DFT results

## single adatom of Ag at a step of type A (square microfacet) on Cu(111)
transition-state theory on RPBE with r²SCAN+rVV10's prefactor results
remark: the same calculation in r2SCAN+rVV10 missed its lab check on barriers
rate per path of descending the step by a hop (25 °C): 280000 s⁻¹
rate per path of descending the step by a hop (100 °C): 6.2e+06 s⁻¹
rate per path of descending the step by a hop (250 °C): 2.1e+08 s⁻¹
rate per path of descending the step by a hop (400 °C): 1.5e+09 s⁻¹

## a single Ag adatom at an A step (with a square microfacet) of Pt(111)
transition-state theory on RPBE with PBEsol's prefactor results
remark: the same calculation in r2SCAN+rVV10 missed its lab check on barriers
rate per path of descending the step by a hop (25 °C): 5.2e+09 s⁻¹
rate per path of descending the step by a hop (100 °C): 1.6e+10 s⁻¹
rate per path of descending the step by a hop (250 °C): 5.9e+10 s⁻¹

## Al/Al(111), single adatom at a B-type step with alternating Al and Ge edge atoms
transition-state theory on r²SCAN+rVV10 results
remark: this method missed its lab check on barriers; the adatom is metastable, as it's lower once it enters or rearranges the surface; the added element's arrangement is assumed; only a scale, as the barrier is under 3 kT
rate per path of descending the step by a hop (100 °C): 1.6e+11 s⁻¹
rate per path of descending the step by a hop (250 °C): 3.6e+11 s⁻¹
rate per path of descending the step by a hop (400 °C): 5.7e+11 s⁻¹

## isolated Mg adatom at a close-packed step edge of Ag(100)
transition-state theory on RPBE with r²SCAN+rVV10's prefactor results
remark: the same calculation in r2SCAN+rVV10 missed its lab check on barriers
rate per path of descending the step by a hop (25 °C): 660000 s⁻¹
rate per path of descending the step by a hop (100 °C): 1.7e+07 s⁻¹
rate per path of descending the step by a hop (250 °C): 6.6e+08 s⁻¹
rate per path of descending the step by a hop (400 °C): 5.1e+09 s⁻¹

## single adatom of Ag at a step of type A (square microfacet) on Hf(0001)
transition-state theory on r²SCAN+rVV10 with PBEsol's prefactor results
remark: this method missed its lab check on barriers; the slab's magnetism may be an artefact
rate per path of descending the step by a hop (25 °C): 430 s⁻¹
rate per path of descending the step by a hop (100 °C): 35000 s⁻¹
rate per path of descending the step by a hop (250 °C): 5.4e+06 s⁻¹
rate per path of descending the step by a hop (400 °C): 8.7e+07 s⁻¹

## a single Co adatom at a close-packed step of Ir(100)
transition-state theory on r²SCAN+rVV10 results
remark: this method missed its lab check on barriers
rate per path of descending the step by a hop (25 °C): 6.4e-08 s⁻¹
rate per path of descending the step by a hop (100 °C): 0.00062 s⁻¹
rate per path of descending the step by a hop (250 °C): 22 s⁻¹
rate per path of descending the step by a hop (400 °C): 7200 s⁻¹

## a single Al adatom at an A step (with a square microfacet) of Rh(111)
transition-state theory on PBEsol results
remark: the same calculation in r2SCAN+rVV10 missed its lab check on barriers
rate per path of descending the step by a hop (25 °C): 26000 s⁻¹
rate per path of descending the step by a hop (100 °C): 1.1e+06 s⁻¹
rate per path of descending the step by a hop (250 °C): 8e+07 s⁻¹
rate per path of descending the step by a hop (400 °C): 8.6e+08 s⁻¹

## a single Ru adatom at a B step (with a triangular microfacet) of Au(111)
transition-state theory on r²SCAN+rVV10 results
remark: this method missed its lab check on barriers; the adatom is metastable, as it's lower once it enters or rearranges the surface; a lower route may have been missed
rate per path of descending the step by a hop (25 °C): 930 s⁻¹
rate per path of descending the step by a hop (100 °C): 72000 s⁻¹
rate per path of descending the step by a hop (250 °C): 1e+07 s⁻¹
rate per path of descending the step by a hop (400 °C): 1.6e+08 s⁻¹